First-principles data

With r²SCAN, we obtain for LaAsO4 in I41/amd, tetragonal a density of 5.13 g/cm³, an energy above competing phases of 15 meV/atom and a cohesive energy of 5.62 eV/atom.
Calculations on W6Mo in R-3m, rhombohedral with r2SCAN+D4 yield a net magnetic moment of 0.00 μB/atom.
With r²SCAN, we obtain for InCrS3 in R3c a volume of 19.5 Å³/atom.
Calculations on wakefieldite (YVO4) with r2SCAN+U yield a formation energy of -3.22 eV/atom.
With r²SCAN, we obtain for YZn2Ga in Cmcm, orthorhombic a net magnetic moment of 0.00 μB/atom.
Calculations on Mg5InAs in P4/mmm with r2SCAN+rVV10 yield a width of the hyperbolic range of photon energy of 0.00 eV, a chroma C* of 2, a lightness L* of 84, a redness a* of 0.00, a yellowness b* of -2 and a least plasma energy over polarisations of 5.16 eV.
With r2SCAN+rVV10, we obtain for Rb3BaBi4O12 in P4/mmm a net magnetic moment of 0.00 μB/atom.
With r2SCAN+U, we obtain for MnIr2O4 in Fd-3m, cubic a theoretical least direct gap of 1.26 eV.
With r²SCAN, we obtain for Ba2IrO3 in Immm, orthorhombic a volume of 17.4 Å³/atom.
Calculations on WSiO5 in C2/c, monoclinic with r2SCANh, of the electrons alone, at long wavelengths yield a birefringence of 0.356 and a refractive index of 2.038.
Calculations on LiAgGa2Se4 in I-4, tetragonal with HSE06+D3 yield a volume of 23.0 Å³/atom.
Calculations on the (20-23) surface of Ta2V3Si in P63/mmc with r²SCAN yield a surface energy of 2.85 J/m2.
Calculations on KInSiTe4 in I222, orthorhombic (temperature: 900, bands: hse06, carriers: electrons, doping: 19) with strained cells' levels (r2SCAN, without spin-orbit coupling) yield an electrons' deformation potential of 2.4 eV.
Calculations on MgRh2PdBi2 in Cmmm, orthorhombic with r²SCAN yield a net magnetic moment of 0.00 μB/atom.
Calculations on NiCr2O7 in P-1 (temperature: 300) with Boltzmann equation in r2SCAN+U yield a mean width of the phonons, as a share of their frequency, at 300 K by the Boltzmann equation in r2SCAN+U of 3.55 % and a share of the lattice thermal conductivity that is tunnelling between modes at 300 K by the Boltzmann equation in r2SCAN+U of 17.26 %.
With r2SCAN with independent particles and HSE06's gap, at long wavelengths, we obtain for Cs3NaCuSiAs3 in P-6, hexagonal a long-wave birefringence by independent particles of 0.662 and a long-wave refractive index by independent particles of 2.74.
With r2SCAN, from the Fermi surface, we obtain for PaRuGe in Cmcm a mean plasma frequency of 2.60 eV.
Calculations on MgBe4Se5 in I-4, tetragonal with r2SCAN+rVV10 yield a net magnetic moment of 0.00 μB/atom.
Calculations on ScCo2B2 in I4/mmm, tetragonal with r²SCAN yield a density of 6.07 g/cm³, an energy above competing phases of -11 meV/atom, a cohesive energy of 5.71 eV/atom and a states at Fermi level of 0.36 per eV per atom.
Calculations on Co6AlGe in P4/mmm, tetragonal with r²SCAN yield a net magnetic moment of 1.15 μB/atom.
With r²SCAN, we obtain for the (100) surface of Li3MgGeP3 in C2221 a surface energy of 0.52 J/m2.
Calculations on Ga3SiCN3 in Pm, monoclinic with r²SCAN yield a volume of 11.0 Å³/atom.
Calculations on HfTa2N in Immm, orthorhombic with rev-vdW-DF2 yield a formation energy of -0.73 eV/atom.
With DD-RSH-CAM with spin-orbit coupling, we obtain for RbTaO3 in R3m, rhombohedral a theoretical excess of the least direct gap over the band gap by DD-RSH-CAM of 0.58 eV.